DFT results

crystal, space group, method, result
SnTe2, P21/m, r²SCAN+rVV10, interband ε2 (3 eV) 13; interband ε2 (5 eV) 7.0
Rh2PdSe4, C2/m, r²SCAN, interband ε2 (0.5 eV) 32; interband ε2 (0.75 eV) 31; interband ε2 (1 eV) 28; interband ε2 (1.25 eV) 26; interband ε2 (1.5 eV) 21; interband ε2 (2 eV) 19
RhScP, P-62m, r²SCAN, interband ε2 (0.5 eV) 31; interband ε2 (0.75 eV) 20; interband ε2 (1 eV) 12; interband ε2 (1.25 eV) 12; interband ε2 (1.5 eV) 15; interband ε2 (2 eV) 15
PtNb2Ti, Ama2, r²SCAN, interband ε2 (0.5 eV) 95; interband ε2 (0.75 eV) 67; interband ε2 (1 eV) 58; interband ε2 (1.25 eV) 58; interband ε2 (1.5 eV) 50; interband ε2 (2 eV) 36
Sn4Pt3RhBa2, P-4m2, r²SCAN, interband ε2 (0.5 eV) 49; interband ε2 (0.75 eV) 49; interband ε2 (1 eV) 42; interband ε2 (1.25 eV) 24; interband ε2 (1.5 eV) 22; interband ε2 (2 eV) 13
GaRu4Zr5, P4/mmm, r²SCAN, interband ε2 (3 eV) 20; interband ε2 (5 eV) 13
Ti2Nb3Mo4, P-3m1, r²SCAN, interband ε2 (0.5 eV) 144; interband ε2 (0.75 eV) 74; interband ε2 (1 eV) 40; interband ε2 (1.25 eV) 27; interband ε2 (1.5 eV) 28; interband ε2 (2 eV) 26
Sn4AlLa2Li3, P-4m2, r²SCAN, interband ε2 (3 eV) 18; interband ε2 (5 eV) 7.0
Ba2Rh3, P-3m1, r²SCAN+rVV10, interband ε2 (3 eV) 9.2; interband ε2 (5 eV) 4.2
TaScC, Pmmn, r²SCAN, interband ε2 (3 eV) 9.4; interband ε2 (5 eV) 9.5
PdIr2Y3, Cmmm, r²SCAN, interband ε2 (3 eV) 8.3; interband ε2 (5 eV) 12
Zn2V3TiC2, P3m1, r²SCAN, interband ε2 (3 eV) 15; interband ε2 (5 eV) 11